DFT results

DFT-PBEsol predicts that NiAg₂CuIn₂ (P3m1, trigonal) (biaxially strained by -3% in the (0001) plane) has a volume of 15.6 Å³/atom. MACE-MPA-0 (machine-learned potential) gives TiMoAs (P-62m, hexagonal) a volume of 15.4 Å³/atom. DFT-PBEsol gives Ga₃B₃As₄Sb₂ (P3m1, trigonal) a volume of 19.7 Å³/atom. PET-OMat-S (machine-learned potential) gives Zr3AlC (Pm-3m) (-0.5% biaxial strain in the (001) plane) a volume of 18.4 Å³/atom. DFT-HSE06 gives La4AlSiNO8 (P21/c) a volume of 15.6 Å³/atom. DFT-PBEsol gives ordered BaSi₀.₅Ge₀.₅Te₃ (P-1, triclinic) (P-1 chemical order, 0% hetero-pairs) a volume of 35.0 Å³/atom. DFT-r2SCAN predicts that BaB₂GeO₆ (R-3, rhombohedral) has a volume of 11.7 Å³/atom. MACE-MPA-0 (machine-learned potential) gives Ti₄InN₃ (P6₃/mmc, hexagonal) a volume of 12.0 Å³/atom. DFT-r2SCAN predicts that VCo₄Ga₃ (Cmcm, orthorhombic) has a volume of 11.7 Å³/atom. DFT-HSE06 predicts that Rb₄NaInLi₂Te₄ (I-42m, tetragonal) has a volume of 37.0 Å³/atom. DFT-r2SCAN gives Y₂Cu₄Sb₅ (I4/mmm, tetragonal) a volume of 21.6 Å³/atom. DFT-r2SCAN gives Sr₂HfSe₄ (I4/mmm, tetragonal) a volume of 29.4 Å³/atom.